| formula | symmetry | theory | result |
|---|---|---|---|
| Hf2TeSe5 | Pm | rVV10 | calculated density 7.233 g/cm3; ⟨dNN⟩ 2.680 Å; unit-cell edge length a 5.464 Å; b 3.753 Å; lattice parameter c 9.923 Å; β (conventional cell) 97.08 degrees |
| Sn3Cd4GeAs8 | C2 | DFT (r2SCAN) | calculated density 5.546 g/cm3; ⟨dNN⟩ 2.574 Å; unit-cell edge length a 8.641 Å; b 11.84 Å; lattice parameter c 8.649 Å; β (conventional cell) 90.00 degrees |
| In2SrO4 | P21/m | hybrid DFT (HSE06) | calculated density 6.128 g/cm3; ⟨dNN⟩ 2.209 Å; unit-cell edge length a 6.287 Å; b 4.288 Å; lattice parameter c 7.811 Å; β (conventional cell) 101.1 degrees |
| NiCoRuFe | Fmmm | DFT (PBEsol) | calculated density 10.16 g/cm3; ⟨dNN⟩ 2.483 Å; unit-cell edge length a 4.987 Å; b 7.189 Å; lattice parameter c 10.01 Å; average distance between Ru and its 12 nearest neighbours 2.516 Å |
| HfNb2Zr3GeSi2 | Amm2 | DFT (r2SCAN) | calculated density 7.559 g/cm3; ⟨dNN⟩ 2.728 Å; unit-cell edge length a 3.703 Å; b 12.54 Å; lattice parameter c 7.254 Å; average distance between Hf and its 11 nearest neighbours 3.033 Å |
| Ga3AlMg4Ba4 | I4mm | DFT (r2SCAN) | calculated density 3.938 g/cm3; ⟨dNN⟩ 3.108 Å; unit-cell edge length a 6.780 Å; lattice parameter c 16.19 Å; average distance between Ga and its 4 nearest neighbours 2.880 Å; average distance between Al and its 4 nearest neighbours 2.915 Å |
| AgCu3Ti4Zr4 | I4mm | DFT (PBEsol) | calculated density 6.857 g/cm3; ⟨dNN⟩ 2.727 Å; unit-cell edge length a 4.796 Å; lattice parameter c 18.00 Å; average distance between Ag and its 14 nearest neighbours 3.000 Å; average distance between Cu and its 14 nearest neighbours 2.984 Å |
| In2CdZnAgNaS6 | Pm | DFT (PBEsol) | calculated density 4.221 g/cm3; ⟨dNN⟩ 2.430 Å; unit-cell edge length a 5.797 Å; b 4.006 Å; lattice parameter c 12.38 Å; β (conventional cell) 90.00 degrees |
| In3Rh2ScHf2 | Ama2 | DFT (r2SCAN) | calculated density 10.07 g/cm3; ⟨dNN⟩ 2.810 Å; unit-cell edge length a 6.594 Å; b 12.79 Å; lattice parameter c 7.447 Å; average distance between Hf and its 12 nearest neighbours 3.036 Å |
| GaBa4Ge7 | P-6m2 | DFT (r2SCAN) | calculated density 5.560 g/cm3; ⟨dNN⟩ 2.873 Å |
| RhIr3Ta12 | Fm-3 | DFT (r2SCAN) | calculated density 17.38 g/cm3; ⟨dNN⟩ 2.647 Å; unit-cell edge length a 10.29 Å; average distance between Ir and its 12 nearest neighbours 2.875 Å; average distance between Rh and its 12 nearest neighbours 2.879 Å |
| Pd4WHf3Si4 | Pm | DFT (PBEsol) | calculated density 11.38 g/cm3; ⟨dNN⟩ 2.506 Å; unit-cell edge length a 6.444 Å; b 3.816 Å; lattice parameter c 7.462 Å; β (conventional cell) 90.62 degrees |
| SnBa2P2 | P21/c | DFT (r2SCAN) | calculated density 4.717 g/cm3; ⟨dNN⟩ 2.775 Å; unit-cell edge length a 8.829 Å; b 9.745 Å; lattice parameter c 7.708 Å; β (conventional cell) 104.8 degrees |
| Co2PdPt3Si6 | Pmm2 | DFT (r2SCAN) | calculated density 10.18 g/cm3; ⟨dNN⟩ 2.360 Å; unit-cell edge length a 3.297 Å; b 9.812 Å; lattice parameter c 4.934 Å; average distance between Co and its 10 nearest neighbours 2.588 Å |
| Na4SeS3 | P3m1 | DFT (PBEsol) | calculated density 2.482 g/cm3; ⟨dNN⟩ 2.558 Å; unit-cell edge length a 4.506 Å; lattice parameter c 10.16 Å; avg. NN distance (Se) 2.312 Å; avg. NN distance (S) 2.209 Å |
| MnBa2N4 | Fmmm | DFT (r2SCAN) | calculated density 5.870 g/cm3; average distance between Mn and its 6 nearest neighbours 1.977 Å |
| Mo2InGaO8 | Imm2 | DFT (r2SCAN) | calculated density 6.150 g/cm3; ⟨dNN⟩ 1.961 Å; unit-cell edge length a 6.569 Å; b 6.629 Å; lattice parameter c 6.255 Å; average distance between Ga and its 6 nearest neighbours 1.997 Å |
| Al12Nb3Ti | Im-3m | DFT (r2SCAN) | calculated density 4.326 g/cm3; ⟨dNN⟩ 2.791 Å; unit-cell edge length a 7.933 Å; average distance between Ti and its 12 nearest neighbours 2.788 Å; average distance between Nb and its 12 nearest neighbours 2.810 Å |
| RhNi2PdO6 | R3 | DFT (r2SCAN) | calculated density 6.984 g/cm3; ⟨dNN⟩ 1.981 Å; unit-cell edge length a 5.044 Å; lattice parameter c 13.68 Å; average distance between Ni and its 6 nearest neighbours 2.013 Å |
| GaAl3Lu4C4 | Cm | DFT (r2SCAN) | calculated density 8.162 g/cm3; ⟨dNN⟩ 2.156 Å; unit-cell edge length a 6.684 Å; b 9.765 Å; lattice parameter c 5.846 Å; β (conventional cell) 106.6 degrees |
| Mo2TaSi4 | Amm2 | DFT (r2SCAN) | calculated density 8.134 g/cm3; ⟨dNN⟩ 2.617 Å; unit-cell edge length a 4.569 Å; b 4.567 Å; lattice parameter c 18.98 Å; average distance between Mo and its 10 nearest neighbours 2.692 Å |
| AgLi2AsSeS3 | Cm | DFT (PBEsol) | calculated density 3.672 g/cm3; ⟨dNN⟩ 2.300 Å; unit-cell edge length a 7.997 Å; b 7.900 Å; lattice parameter c 6.632 Å; β (conventional cell) 126.6 degrees |
| La4SbSe2S | Fmmm | DFT (r2SCAN) | calculated density 6.112 g/cm3; ⟨dNN⟩ 3.048 Å; unit-cell edge length a 8.745 Å; b 12.37 Å; lattice parameter c 17.43 Å; average distance between Se and its 6 nearest neighbours 3.090 Å |
| Ru7Ni | P-6m2 | DFT (r2SCAN) | calculated density 12.02 g/cm3; ⟨dNN⟩ 2.610 Å; unit-cell edge length a 5.374 Å; lattice parameter c 4.234 Å; average distance between Ru and its 12 nearest neighbours 2.658 Å; average distance between Ni and its 12 nearest neighbours 2.640 Å |
| Sn2CuAu3Ag5 | Cm | DFT (r2SCAN) | calculated density 11.47 g/cm3; ⟨dNN⟩ 2.727 Å; unit-cell edge length a 14.53 Å; b 4.420 Å; lattice parameter c 6.457 Å; β (conventional cell) 90.64 degrees |
| GaCs3As2 | C2/c | DFT (r2SCAN) | calculated density 3.751 g/cm3; ⟨dNN⟩ 2.988 Å; unit-cell edge length a 11.33 Å; b 10.38 Å; lattice parameter c 9.821 Å; β (conventional cell) 108.6 degrees |
| In4Ni4CaNa | P-1 | DFT (r2SCAN) | calculated density 6.322 g/cm3; ⟨dNN⟩ 2.570 Å; unit-cell edge length a 5.552 Å; b 6.351 Å; lattice parameter c 6.351 Å; average distance between Na and its 14 nearest neighbours 3.313 Å |
| Pt3Co15Mo3NbTa2 | P1 | DFT (PBEsol) | calculated density 12.71 g/cm3; ⟨dNN⟩ 2.484 Å; unit-cell edge length a 6.608 Å; b 6.611 Å; lattice parameter c 6.683 Å; average distance between Ta and its 12 nearest neighbours 2.601 Å |
| AlInPo2 | I4/mcm | DFT (PBEsol) | calculated density 7.565 g/cm3; ⟨dNN⟩ 2.919 Å; unit-cell edge length a 8.483 Å; lattice parameter c 6.830 Å; average distance between In and its 10 nearest neighbours 3.524 Å |
| SnRbCsBr6 | F-43m | DFT (PBEsol) | calculated density 4.405 g/cm3; ⟨dNN⟩ 2.881 Å; unit-cell edge length a 10.72 Å; average distance between Rb and its 12 nearest neighbours 3.790 Å; average distance between Cs and its 12 nearest neighbours 3.790 Å |
| Hg2AlGa3Se4Te4 | C2 | hybrid DFT (HSE06) | calculated density 5.873 g/cm3; ⟨dNN⟩ 2.526 Å; unit-cell edge length a 8.730 Å; b 11.32 Å; lattice parameter c 8.378 Å; β (conventional cell) 91.08 degrees |
| PtW3 | Pm-3n | DFT (PBEsol) | calculated density 20.00 g/cm3; ⟨dNN⟩ 2.567 Å; unit-cell edge length a 4.986 Å; average distance between W and its 14 nearest neighbours 2.897 Å |